Computed values

When a (100) slab of tetragonal PtMg$_{2}$SrSi (I4mm) (4.4-Å-thick slab) is calculated with GGA-PBEsol (remark: doubtful), the density of states N(E) averaged over approximately E$_{F}$ ± 0.2 eV is 0.464 states/eV per atom.
When the (110) surface of TaWGe2Si2 (P4/mmm) (6.9 Å film) is calculated with GGA-PBEsol, the density of states N(E) averaged over approximately E$_{F}$ ± 0.2 eV is 0.772 states/eV per atom.
When monoclinic Sn$_{4}$AuSb$_{2}$ (C2/m) is calculated with GGA-PBEsol, the density of states N(E) averaged over approximately E$_{F}$ ± 0.2 eV is 0.437 states/eV per atom.
We ran BEEF-vdW on a (001) slab of tetragonal Zr$_{2}$Ge (P4/nmm) (7.7-Å-thick slab) and found that its density of states N(E) averaged over approximately E$_{F}$ ± 0.2 eV is 1.397 states/eV per atom.
We ran GGA-PBEsol on a (0001) slab of A-type Sm$_{2}$O$_{3}$ (17.3-Å-thick slab) and found that its density of states N(E) averaged over approximately E$_{F}$ ± 0.2 eV is 2.547 states/eV per atom, its spin polarisation near the Fermi level is 100 % and its maximum site-projected spin moment is 4.964 Bohr magnetons.
We ran HSE on LaCuRhGe2 (I-4m2) and found that its density of states N(E) averaged over approximately E$_{F}$ ± 0.2 eV is 0.513 states/eV per atom.
When a (100) slab of tetragonal Pt$_{4}$BaSi$_{4}$ (I4/m) (4.2-Å-thick slab) is calculated with r2SCAN+SOC (remark: doubtful), the density of states N(E) averaged over approximately E$_{F}$ ± 0.2 eV is 0.358 states/eV per atom.
We ran LDA on a (0001) slab of rhombohedral Ni$_{3}$Ge$_{2}$ (R-3m) (6.1-Å-thick slab) and found that its density of states N(E) averaged over approximately E$_{F}$ ± 0.2 eV is 0.666 states/eV per atom.
When a (10-10) slab of hexagonal CrV$_{2}$B$_{6}$ (P6/mmm) (8.9-Å-thick slab) is calculated with GGA-PBEsol, the density of states N(E) averaged over approximately E$_{F}$ ± 0.2 eV is 0.572 states/eV per atom and the maximum site-projected spin moment is 0.000 Bohr magnetons.
We ran HSE12 on a (110) slab of tetragonal Zn$_{4}$TiZr$_{5}$ (P4/mmm) (4.6-Å-thick slab) and found that its density of states N(E) averaged over approximately E$_{F}$ ± 0.2 eV is 0.501 states/eV per atom.
We ran mBEEF on a (101) slab of tetragonal AlAu$_{4}$Y$_{5}$ (P4/mmm) (13.9-Å-thick slab) and found that its density of states N(E) averaged over approximately E$_{F}$ ± 0.2 eV is 0.672 states/eV per atom.
When a (001) slab of monoclinic Zn$_{3}$Ni$_{4}$Mn$_{2}$ (C2/m) (22.1-Å-thick slab) is calculated with GGA-PBEsol, the density of states N(E) averaged over approximately E$_{F}$ ± 0.2 eV is 0.575 states/eV per atom, the spin polarisation near the Fermi level is -5.85 % and the maximum site-projected spin moment is 3.131 Bohr magnetons.
We ran r²SCAN on a (110) slab of tetragonal Ni$_{3}$Co$_{2}$ (I4/mmm) (3.4-Å-thick slab) and found that its density of states N(E) averaged over approximately E$_{F}$ ± 0.2 eV is 1.119 states/eV per atom, its spin polarisation near the Fermi level is -68.71 % and its maximum site-projected spin moment is 2.026 Bohr magnetons.
We ran SG4 on a (001) slab of monoclinic MoNb$_{10}$ (C2/m) (12.3-Å-thick slab) and found that its density of states N(E) averaged over approximately E$_{F}$ ± 0.2 eV is 1.225 states/eV per atom.
We ran r²SCAN on tetragonal NiHf$_{2}$ (I4/mcm) and found that its density of states N(E) averaged over approximately E$_{F}$ ± 0.2 eV is 0.863 states/eV per atom.
When the (110) surface of Sr2MgZn (P4/mmm) (13.7 Å film) is calculated with HSE, the density of states N(E) averaged over approximately E$_{F}$ ± 0.2 eV is 0.718 states/eV per atom.
When a (100) slab of tetragonal Pd$_{2}$Sc$_{3}$ (P4/mbm) (7.3-Å-thick slab) is calculated with HSE, the density of states N(E) averaged over approximately E$_{F}$ ± 0.2 eV is 0.680 states/eV per atom.
When a (100) slab of tetragonal Cu$_{3}$Ir (P4/nmm) (6.7-Å-thick slab) is calculated with r²SCAN, the density of states N(E) averaged over approximately E$_{F}$ ± 0.2 eV is 0.726 states/eV per atom.
We ran GGA-PBEsol on a (10-11) slab of rhombohedral Rh$_{3}$Mg$_{2}$Ge$_{2}$ (R-3m) (10.9-Å-thick slab) and found that its density of states N(E) averaged over approximately E$_{F}$ ± 0.2 eV is 0.531 states/eV per atom.
We ran LDA on a (100) slab of orthorhombic Ti$_{2}$BN (Cmcm) (7.8-Å-thick slab) and found that its density of states N(E) averaged over approximately E$_{F}$ ± 0.2 eV is 0.554 states/eV per atom.
We ran LDA on a (10-10) slab of hexagonal RhMn$_{5}$ (P-62m) (15.1-Å-thick slab) (remark: doubtful: the cells may be in different spin or electronic states, so their differences needn't come from the stated change) and found that its density of states N(E) averaged over approximately E$_{F}$ ± 0.2 eV is 1.313 states/eV per atom.
When the (100) surface of CuPdSrGe₂ (I4̄m2, no. 119) (4.3 Å thick) is calculated with BEEF-vdW, the density of states N(E) averaged over approximately E$_{F}$ ± 0.2 eV is 0.508 states/eV per atom.
When a sheet of Hf3S2SeTe3 (P31m) (2 layers) is calculated with rVV10, the density of states N(E) averaged over approximately E$_{F}$ ± 0.2 eV is 0.218 states/eV per atom.
We ran HSEsol on the (110) surface of Sc4PdIn3 (P4/mmm) (4.6 Å film) and found that its density of states N(E) averaged over approximately E$_{F}$ ± 0.2 eV is 0.640 states/eV per atom.